(0001)-oriented InAlVF$_{6}$ surface (P312), outermost layer a half layer of In, subsurface 3 F; r2SCAN+U; surface energy: 0.1 J/m2
TiP-type HfP (P63/mmc), (10-11) surface, ending in half a plane of P over P and Hf; r2SCAN; surface energy: 1.7 J/m2
(103)-oriented ThCr2Si2-type BaNi$_{2}$As$_{2}$ surface, outermost layer Ni, subsurface As; r2SCAN; surface energy: 0.6 J/m2
(0001)-oriented tetradymite-type Bi$_{2}$Te$_{2}$Se surface (R-3m), outermost layer Te, subsurface Bi; r2SCAN+rVV10; surface energy: 0.1 J/m2